Simulation summary

EAM (force field) run on CuNi (#187), (11-20)-oriented surface, 6.2-Å-thick slab finished: γ_surf = 2.76 J/m²
DFT-r2SCAN run on Zn2CdMgS4 (#8), (0 1 0)-oriented surface, 9.8-Å-thick slab finished: γ_surf = 0.49 J/m²
PET-MAD-S 1.6 (machine-learned potential) run on Al2CuNi (#123), (1 1 0)-oriented surface, 10.4-Å-thick slab finished: γ_surf = 1.36 J/m²
DFT (LDA) run on NiTiGe (#62), (0 1 0)-oriented surface, 7.5-Å-thick slab (remark: doubtful: it includes the strain energy of another functional's geometry) finished: γ_surf = 2.60 J/m²
DFT-PBE run on GaAu (#62), (0 1 0)-oriented surface, 5.6-Å-thick slab finished: γ_surf = 0.70 J/m²
PET-OMat-S (machine-learned potential) run on orthorhombic PtSi (#62), (0 1 0)-oriented surface, 9.1-Å-thick slab finished: γ_surf = 1.39 J/m²
SevenNet-l3i5 (machine-learned potential) run on InScYN3 (#156), (11-20)-oriented surface, 10.1-Å-thick slab finished: γ_surf = 1.74 J/m²
DFT (LDA) run on Ti8CN3 (#65), (1 0 0)-oriented surface, 10.4-Å-thick slab (remark: doubtful: it includes the strain energy of another functional's geometry) finished: γ_surf = 2.94 J/m²
r²SCAN+D3(BJ) run on AgMg (#221), (1 1 0)-oriented surface, 11.4-Å-thick slab (remark: doubtful: it includes the strain energy of another functional's geometry) finished: γ_surf = 1.23 J/m²
SevenNet-l3i5 (machine-learned potential) run on CrCuS2 (#160), (11-20)-oriented surface, 3.5-Å-thick slab finished: γ_surf = 0.38 J/m²
DFT-PBEsol run on In2NSb (#160), (11-20)-oriented surface, 5.8-Å-thick slab finished: γ_surf = 0.40 J/m²
DFT-r2SCAN run on α-Ta, (1 1 0)-oriented surface, 18.6-Å-thick slab (remark: doubtful: it includes the strain energy of another functional's geometry) finished: γ_surf = 2.52 J/m² [lab value: Ta (Im-3m): mean surface energy 2.5 J/m² (solid at melting point)]
MACE-MPA-0 (machine-learned potential) run on Nb, (1 1 0)-oriented surface, 4.7-Å-thick slab finished: γ_surf = 2.01 J/m² [lab value: Nb (Im-3m): mean surface energy 2.1 J/m² (high temperature, printed temperature unit doubtful)]
MACE-MPA-0 (machine-learned potential) run on AlIn2Cu3O6 (#12), (1 0 0)-oriented surface, 14.1-Å-thick slab finished: γ_surf = 1.58 J/m²
vdW-DF run on ZrAl (#187), (11-20)-oriented surface, 7.7-Å-thick slab (remark: doubtful: it includes the strain energy of another functional's geometry) finished: γ_surf = 1.26 J/m²
DFT-PBE run on HgTe (#216), (1 1 0)-oriented surface, 14.1-Å-thick slab finished: γ_surf = 0.11 J/m²